Calculated properties

When gaseous IrOI2 (name: diiodooxoiridium) is calculated with binary-encounter-Bethe (BEB) theory on G0W0 levels//ωB97X-D3(BJ) (remark: not checked against measurements), the electron collisional ionisation rate coefficient in a Maxwellian plasma with kT_e = 2 eV is 8e-16 m³/s, the electron collisional ionisation rate coefficient in a Maxwellian plasma with kT_e = 3 eV is 5.8e-15 m³/s, the electron collisional ionisation rate coefficient in a Maxwellian plasma with kT_e = 5 eV is 3.3e-14 m³/s and the electron collisional ionisation rate coefficient in a Maxwellian plasma with kT_e = 10 eV is 1.5e-13 m³/s.
We ran GGA-PBEsol on the band of the Mo-O stretch of O bonded to C and three Mo (mixed with the skeletal bend at Mo bonded to 10 Mo and O; the lower in wavenumber of 2 such; one mode per cell) at the reacting site before the step OMe* → H2C=O* + H* (earlier: OMe is adsorbed alone) on clean Mo(110) (lateral cell size 1.1 nm²) (remark: not checked against measurements) and found that its infrared intensity per cell for polarization perpendicular to the surface is 0.1 km/mol.
We ran PBEsol on HSE06 geometries on the Ta_Hf–Sn_Hf complex in monoclinic HfO2 (#14) (charge 0, spin 1/2, about C1 symmetry, nucleus: O with 1 Ta at 2.10 Å, 2 Hf at 2.14 to 2.23 Å and 1 Sn at 2.41 Å, 2.41 Å from the atom with the most spin) (remark: this charge is never the stable one; the sign means little, as η is near 1) and found that its ¹⁷O NQCC is 0.97 MHz.
When the point defect Se_C in cubic diamond (C) (net spin moment: 0 μB for charge 0, 1 μB for charge -1, metastable defect configuration for charge 0) is calculated with DD-r²SCAN, the configuration-coordinate difference ΔQ between the q = 0 and q = -1 equilibrium geometries is 0.73 amu^½ Å and the peak atomic displacement for the 0/-1 charge-state pair is 0.08 Å.
We ran r²SCAN on a Zn atom (neighbours O at 1.87 and 1.91 Å; nearest metal In at 2.91 Å; 1.84 Å from the defect) at an O vacancy with one H 3.8 Å away (charge 0; as H on metal; the missing O was bonded to 1 In and 2 Zn; the metals nearest to the vacant site are Zn at 1.8 Å, In at 1.9 Å, Zn at 2.1 Å, Zn at 2.5 Å and Zn at 3.2 Å) in InGaZnO4 in a low-density amorphous state at 5.24 g/cm³ (remark: a learned potential made the glass; this form is never the stable one in HSE06) and found that its s-projected atomic spin population (PAW sphere) is 0.044 electrons, its p-orbital spin population in the atom's PAW sphere is 0.046 electrons and its d component of the site-projected spin magnetisation (PAW sphere) is 0.010 electrons.
When decomposition of SiH3* to SiH2* + H* on Ru/Si-terminated RuSi(110) in the CsCl structure type, preloaded with 14.4 Si/nm² (simulation cell of 0.97 nm² in the surface plane) is calculated with harmonic transition-state theory on r²SCAN+rVV10//rev-vdW-DF2 (remark: the same calculation in rev-vdW-DF2 missed its lab check on clean surfaces' barriers; the surface itself rearranges; the barrier may be too high, as the path starts above the reactants' lowest state), the log₁₀ of the forward rate constant k_f (s⁻¹) at 200 °C is 3.5, the log₁₀ of the forward rate constant k_f (s⁻¹) at 300 °C is 4.9, the log₁₀ of the forward rate constant k_f (s⁻¹) at 400 °C is 5.9 and the log10 of the reverse rate coefficient in s⁻¹ per surface site at 300 °C, for unit coverages of the reacting species is 4.8.
We ran HSE06 on r²SCAN geometries on a Ga atom (bonded to 4 O at 1.81 to 1.86 Å) (the lower in coupling of 2 such) in amorphous Ga-Zn oxide (Ga:Zn = 5:1) (defect-free, quenched sample 6) (remark: such values missed their lab check; a learned potential made the glass) and found that its ⁷¹Ga QCC (C_Q) is -14.6 MHz.
We ran r²SCAN-D4/SMD//B3LYP-D4 with 12 explicit outer waters on the ligand-exchange equilibrium [MoO2(C2O4)(OH)(H2O)]⁻ + C2H2O4 ⇌ [MoO2(C2H2O4)(C2O4)(OH)]⁻ + H2O in water (ligand, in any protonation state: oxalate) (remark: not checked against measurements, and ωB97M-V/SMD's mean absolute error on binding constants is 2.5 log units) and found that its decimal logarithm of the equilibrium constant K at 25 °C is -3.2.
We ran optB86b-vdW on r²SCAN geometries on cobalt diffusion via vacancies in PtAl2 intermetallic (#225) (replacing aluminum, with an aluminum-site vacancy as its partner) (remark: not checked against measurements; activation energies built on it missed their lab check) and found that its diffusion barrier along [1-10] is 1.28 eV, its upper limit on the migration energy for diffusion in all three dimensions is 1.28 eV and its highest transition-state energy among the impurity hops, referenced to the ground-state impurity–vacancy complex is 1.31 eV.
When the reaction In* + 3 F* + CH3SH(g) → In vacancy + InF2(SCH3)(g) + HF(g) at a top In atom (originally bonded to 6 F) on InF3(01-12) (1.17 nm² cell) is calculated with RPBE//r²SCAN+rVV10 (remark: r2SCAN+rVV10 missed its lab check on which materials etch), the overall reaction energy per removed atom is 2.88 eV.
We ran r²SCAN on P-site Si at the 90° Ga-core Shockley partial in gallium phosphide GaP (#216) (Burgers vector 1/6⟨112⟩, line along ⟨110⟩, glide plane (111), core structure: glide set, with the double-period reconstruction, one defect per 15.4 Å of line) and found that its nearest-neighbor distance of Si at the dislocation core, charge state +1 is 2.34 Å, its Löwdin charge on Si at the dislocation core in charge state +1 is -0.02 e, its separation between the most favourable binding site and the centre of the dislocation core in charge state +1 is 0.2 Å and its percentage excess in Voronoi volume, in the pristine core, at its preferred site in charge state +1 is 1.7 %.
We ran r²SCAN+rVV10//rev-vdW-DF2 on H abstraction from adsorbed BH2OC(CH3)(CHC(CH3)(O)), giving BHOC(CH3)(CHC(CH3)(O))* + H*, on Ir(100) (remark: the same calculation in rev-vdW-DF2 missed its lab check; a bond is so stretched that an adsorbate may be little more than its pieces; a lower, chelated state may have been missed; no saddle was found on the path) and found that its peak energy of the proposed reaction pathway with respect to the adsorbed reactant is 0.00 eV.